Calculations on FeCo2SnN in P4/mmm with r²SCAN yield a N_3d(E_F) of Fe in states/(eV·Fe atom) of 0.27, a N_3d(E_F) of Co in states/(eV·Co atom) of 0.41, a N_5s(E_F) of Sn in states/(eV·Sn atom) of 0.025, a N_5p(E_F) of Sn in states/(eV·Sn atom) of 0.078 and a N_2p(E_F) of N in states/(eV·N atom) of 0.092.